Formula; Symmetry; System; Method; Remark; Result
Rh2PtIn; I4/mmm, tetragonal; (100) slab, 8.0 Å film; HISS; -; density of electronic states g(E) within roughly 0.2 eV on either side of the Fermi level 0.519 states/eV per atom
RhBiS2; R-3m, rhombohedral; selenium dopant on a sulfur site, 1 in 14; optPBE-vdW; -; ΔE_sub 0.42 eV
K3BiO4; P-1, triclinic; (100) slab, 12.1 Å film; HISS+SOC; -; theoretical lowest direct bandgap 3.574 eV
ZnPbTi4N2; P-6m2, hexagonal; neutral nitrogen-site vacancy, 32-atom cell; DFT-LDA; -; density of electronic states g(E) within roughly 0.4 eV on either side of the Fermi level 0.673 states/eV per atom
Zn3PbS4; Pm-3m, cubic; -; SevenNet-l3i5 (machine-learned potential); -; mean atomic volume 19.6 Å3/atom
Sn2Ge5C; Pm, monoclinic; neutral tin-site vacancy (next to 2 C), 32-atom cell, from the pure elements; GGA-PBEsol; -; defect formation energy 1.55 eV
FeCr2S4; C2/m, monoclinic; (010) slab, 6.2 Å film; GGA-PBEsol; doubtful; total magnetic moment per atom 0.21 μB per atom
ZrCo3Si2; P6/mmm; neutral Co vacancy, 36-atom cell; r²SCAN; -; "average outward relaxation of the first-neighbor shell around the defect -0.032 Å; largest displacement magnitude among host-lattice atoms 0.087 Å"